With rev-vdW-DF2, we obtain for the TaN(10-11) surface reaction Ta(NH₃)Cl₂* → Ta(NH₂)Cl₂* + H* (ε phase, N-terminated slab) (remark: this method missed its lab check) an activation barrier from the adsorbed reactant of 0.70 eV.
With ωB97X-D3(BJ), we obtain for gaseous InMe2(NC4H8)⁺ (doublet, cation of: dimethyl(pyrrolidino)indium) a In-C distance (center to ligand) of 2.099 Å, a In-N distance of 2.268 Å, a C-In-C angle of 156 degrees and a C-In-N angle of 102 degrees.
Calculations on the aqueous cleavage of the Si-N bond of Si(NH2)3-NHSiH3 (a cluster model of silicon nitride) by acetic acid (3 additional explicit H₂O, etchant at 1 mol L⁻¹, associative reaction path) with LC-ωPBE-D3(BJ)/SMD//B3LYP-D4 (remark: this method missed its lab check; the change with temperature is unreliable; probably overstates the barrier, as another protonated group would leave first; ωB97M-V's Si-N barriers are far below those from measured etch rates) yield a log10 of the Eyring rate per bond in s⁻¹ (80 °C, 1 mol/L of etchant) of -0.6.
With transition-state theory on rev-vdW-DF2//r2SCAN+rVV10 (no better than guessing on published processes), we obtain for the initial uptake of dichlorobis(cyclopentadienyl)hafnium with no inhibitor on bare TiN(100) versus amorphous SiO₂ with 4.1 OH per nm² (precursor pressure at the surface 10 Pa) (remark: this method missed its lab check on sticking probabilities; first steps on ideal surfaces, not a film's selectivity; one patch of a glass that a learned potential made; the limits are for a further step that takes 1 s or no time; the reference surface relaxed to a lower form; the slab has a lower form; this approach missed its lab check on selectivity; uptake on SiO2 may be too low; uptake on TiN(100) may be too low) a lower limit of log10 of the uptake rate on TiN(100) over that on SiO2 (150 °C) of -2.4, a lower limit of log10 of the uptake rate on TiN(100) over that on SiO2 (250 °C) of -1.5, a lower limit of log10 of the uptake rate on TiN(100) over that on SiO2 (350 °C) of -0.9, a upper limit of log10 of the uptake rate on TiN(100) over that on SiO2 (150 °C) of 3.3, a upper limit of log10 of the uptake rate on TiN(100) over that on SiO2 (250 °C) of 3.1 and a upper limit of log10 of the uptake rate on TiN(100) over that on SiO2 (350 °C) of 3.0.
With harmonic transition-state theory on optB88-vdW//rev-vdW-DF2, we obtain for decomposition of adsorbed Ti(HBr)NBr₃ to adsorbed TiNBr₃ and adsorbed HBr on N/Ti-terminated TiN(100) (remark: the same calculation in rev-vdW-DF2 missed its lab check on barriers; freeing the products takes more than this barrier; only an estimate, as no saddle converged; a reactant or product has no intact minimum) a log10 of the forward rate constant in s⁻¹ (200 °C) of 10.4, a log10 of the forward rate constant in s⁻¹ (300 °C) of 10.7 and a log10 of the forward rate constant in s⁻¹ (400 °C) of 10.9.
Calculations on an In atom (bonded to 5 O; to 6 O without the defect; 2.29 Å from the defect) at an O vacancy (charge +2; the missing O was bonded to 4 In; nearest metals In at 2.3 Å, In at 2.4 Å, In at 2.4 Å, In at 2.8 Å and In at 3.4 Å) in amorphous In-Ga-Zn-O (In:Ga:Zn = 10:1:1) with r2SCAN meta-GGA (remark: not checked against measurements; a learned potential made the glass; without the cell's charged background, about 0.2 eV higher per unit of positive charge; with the core hole its sign may differ) yield an initial-state In 1s binding-energy shift (relative to its element's mean in the defect-free film) of 0.25 eV and an initial-state In 1s binding-energy shift (relative to the same atom without the defect) of 0.32 eV.
Calculations on the gas-phase reaction Hf2I8 → 2 HfI4 with r2SCAN-D4//PBE0-D3(BJ) (remark: not checked against measurements) yield a dissociation enthalpy at 298 K of 6.4 kJ/mol.
Calculations on gas-phase bond cleavage in Mo(O)H₂⁻ yielding MoH₂ + O⁻ with ωB97M-V//ωB97X-D3(BJ) (remark: not checked against measurements; a ground state's spin is unsure) yield a dissociation energy at 0 K of 6.28 eV.
Calculations on SiH3(NEt2) adsorbed on amorphous HfO2 with 6.7 OH per nm² (coverage 0.84 per nm², intact) with rev-vdW-DF2//r2SCAN+rVV10 (remark: not checked against measurements; one small patch, and a learned potential made the glass) yield an adsorption energy (negative if bound) of -0.87 eV.
With a mean-field microkinetic model on optB88-vdW//rev-vdW-DF2 (worse than guessing on published processes), we obtain for thermal ALD of IrSi on Si-terminated IrSi(011) (axes b < a < c) from IrCl(CO)3, then SiH4 (doses: 10 Pa for 2 s then 100 Pa for 10 s, with 5 s purges) (remark: this model missed its lab check; growth from the precursor alone may be false; the model has no sink for the precursor's carbon, so any that stays limits growth; some by-products' volatility is assumed; no growth of IrSi, with solid SiO2 favoured; that may be false, as this functional puts deposition too far uphill) a net Ir growth per cycle (200 °C) of 0.11 atoms/nm² and a net Si growth per cycle (200 °C) of 0.18 atoms/nm².
With scalar-relativistic CCSD(T), we obtain for a neutral Sn atom interacting with a neutral Tl atom in vacuum (state: lowest found, energy reference: free atoms) (remark: not checked against measurements; lacks spin-orbit coupling, which matters here) an interaction energy (2 Å apart) of 3.734 eV, an interaction energy (2.2 Å apart) of 0.712 eV, an interaction energy (2.4 Å apart) of -0.905 eV and an interaction energy (2.6 Å apart) of -1.609 eV.
With LAK on r2SCAN geometries, we obtain for an In atom (neighbours O at 2.02, 2.05, 2.09 and 2.14 Å; nearest metal In at 3.14 Å; 2.15 Å from the defect) at an O vacancy (charge +1; the missing O was bonded to 4 In; nearest metals In at 2.2 Å, In at 2.2 Å, In at 2.3 Å, In at 2.3 Å and Ga at 3.8 Å) in amorphous In-Ga-Zn oxide (In:Ga:Zn = 3:1:1) (remark: a learned potential made the glass; it may ionize in a larger cell; this form is never the stable one in HSE06) a net s spin on the atom (in its PAW sphere) of 0.002 electrons, a net p spin on the atom (in its PAW sphere) of 0.000 electrons and a net d spin on the atom (in its PAW sphere) of 0.003 electrons.